First-principles data

Crystal, Space group, Case, Theory, Remark, Result
AgMgCl3, No. 148, -, HSEsol, doubtful, direction-averaged hole mass m_h (harmonic mean) 1.756 m_0
tin dioxide (SnO2), No. 164, "ultrathin sheet, 2 layers", DFT-r2SCAN, doubtful, direction-averaged hole mass m_h (harmonic mean) 4.145 m_0
MoYN3, No. 11, -, DFT-r2SCAN, -, direction-averaged hole mass m_h (harmonic mean) 0.748 m_0
PbZr2Ba3O9, No. 164, -, DFT-r2SCAN, doubtful, direction-averaged hole mass m_h (harmonic mean) 1.259 m_0
OsTaSb, No. 216, -, r²SCAN+SOC, -, direction-averaged hole mass m_h (harmonic mean) 0.612 m_0
Ba2GeO2Te2, No. 11, -, mTASK, doubtful, direction-averaged hole mass m_h (harmonic mean) 0.928 m_0
strontium orthogermanate (Sr2GeO4), No. 139, -, DFT-HSE06, doubtful, direction-averaged hole mass m_h (harmonic mean) 1.345 m_0
Sb2SSeTe, No. 12, "ultrathin sheet, 2 layers", rVV10, doubtful: the gap is so narrow that the bands may be inverted, direction-averaged hole mass m_h (harmonic mean) 0.258 m_0
BaHBrCl, No. 6, -, DFT-r2SCAN, doubtful, direction-averaged hole mass m_h (harmonic mean) 1.134 m_0
BiAuTe3, No. 36, -, DFT-r2SCAN, -, direction-averaged hole mass m_h (harmonic mean) 0.382 m_0
Li2TeI6, No. 148, -, rVV10, -, direction-averaged hole mass m_h (harmonic mean) 1.700 m_0; arithmetic mean of the Voigt and Reuss shear moduli 9.21 GPa; E_Hill 23.47 GPa; elastic stiffness coefficient c11 35.20 GPa; elastic stiffness coefficient c12 10.91 GPa
LaY6SbO12, No. 148, -, DFT-PBEsol, -, direction-averaged hole mass m_h (harmonic mean) 1.808 m_0